First-principles data

formula & symmetry & case & theory & remark & result \\
\hline
GaAs & - & Ti interstitial (Ti(i)), net charge +2, S = 1 spin state, roughly trigonal (C_3v) & PBEsol on HSE06 geometries & - & spin population summed over all As atoms 0.33 electrons; spin population summed over all Ga atoms 0.24 electrons; spin population summed over all Ti atoms 1.44 electrons \\
AlO adsorbed on Al/Ru-terminated RuAl(110) & - & - & optB88-vdW//rev-vdW-DF2 & the same calculation in rev-vdW-DF2 missed its lab check & formation energy, ΔE_form, using solid Al, H2O gas and H2 gas as references -1.76 eV \\
EtSH adsorbed on Si(111), with one OH on each top Si atom & - & coverage 0.87 per nm², intact & RPBE-D3//r2SCAN+rVV10 & not checked against measurements; an idealized termination & energy of adsorption, negative when adsorption is favorable -0.53 eV \\
AlN in the NaCl (B1) structure containing 16.7% gallium and 16.7% gadolinium on the metal sites & - & zero stress, one Al32Ga8Gd8N48 special quasirandom structure (SQS) & r2SCAN+rVV10 & - & effective coordination number of nitrogen 5.0; average length of bonds to N 2.076 Å \\
3C-SiC & - & defect pair of substitutional B on the C site and substitutional B on the C site (B(C)–B(C)), 3C polytype, charge +1, spin 1/2, about Cs symmetry, nucleus: C with 4 Si at 1.84 to 1.91 Å, 3.14 Å from the atom with the most spin & HSE06 & probably depends on the cell's size & A_iso(¹³C) 4.24 MHz; axial component b of the carbon-13 hyperfine tensor (A∥ = a + 2b) 4.53 MHz; spin density integrated over the atom's Voronoi cell 0.036 electrons; l = 0 projected spin population in the atom's PAW sphere 0.001 electrons; spin-up minus spin-down p occupation in the atom's PAW sphere 0.023 electrons \\
reaction HCl* → Cl* + H* on Si-terminated IrSi(011) (axes b < a < c) precovered with 8.9 Cl per nm² & - & surface cell area 1.57 nm² & harmonic transition-state theory on RPBE//rev-vdW-DF2 & any barrier to entering the layer is left out & log₁₀ of the reaction probability per gas-surface collision at 300 °C, without blocking by the layer -10.6 \\
ZnInGaO4 & R3m, rhombohedral & substitutional Sb on the In site (Sb(In)), ordered host, 1×10²⁰ defects per cm³ in charge state +2, excluding free-carrier scattering & HSE06 (partly with r2SCAN force constants) + T-matrix and Boltzmann transport & the same calculation in r2SCAN missed its lab check on dopants that give free carriers; the defect's scattering is probably a little low; the real, disordered material conducts heat much less well & κ_L ∥ c at 300 K 16.3 W/(m·K) \\
few-layer WS2 (N = 6) with AbA BcB CaC BcB CaC AbA stacking & - & bottom-up stacking notation, uppercase anions & rev-vdW-DF2 with spin-orbit coupling & not checked against measurements & theoretical band gap E_g 0.92 eV \\
polar Pca2₁ HfO2 containing Mg on 6.25% of cation sites together with compensating O-site vacancies on 3.12% of O sites & - & (111) thin film, in-plane biaxial strain 0%, one Hf30Mg2O62 quasirandom supercell, homogeneous ferroelectric switching with the path passing through the tetragonal polymorph & r2SCAN+rVV10 & the tetragonal structure is distorted & mean displacement of the anion sublattice relative to the cation sublattice 0.505 Å; effective charge of an anion over its travel -1.96 e \\
rhombohedral LaAlO3 & R-3c, rhombohedral & substitutional Rh on the Al site (Rh(Al)) & HSE06 & less sure for a partly filled d or f shell; r2SCAN misplaces the host's 4f levels; the host's gap may be too narrow & (+2/+1) thermodynamic transition level above the valence band edge 0.70 eV; (+2/+1) thermodynamic transition level below the conduction band edge 4.78 eV; (+1/0) thermodynamic transition level above the valence band edge 1.45 eV; (+1/0) thermodynamic transition level below the conduction band edge 4.03 eV; (0/-1) thermodynamic transition level above the valence band edge 4.48 eV; (0/-1) thermodynamic transition level below the conduction band edge 1.00 eV \\
Ge & - & Mn substitutional (Mn(Ge)), experimental lattice constant, charge state -2, S = 5/2, approximately Td symmetry & DD-PBE0 on HSE06 geometries & - & spin population summed over all Ge atoms 0.67 electrons; spin population summed over all Mn atoms 4.33 electrons \\
ZrO2(-111) (monoclinic, hydroxylated, bridging OH at 4.5 nm⁻²) & - & Cl atom (bonded to Zr of the surface; one of 2 alike) of reacted PCl3 (split into ClP (on O) and 2 × Cl (on Zr)), adsorbate coverage of 0.75 per nm² & PBEsol ΔSCF on r2SCAN+rVV10 geometries & its lab check passed, but had no case like this; other products may be lower & Cl 2p3/2 BE (vs. E_vac of the adsorbate-free surface, one-point calibration to experiment) 202.21 eV \\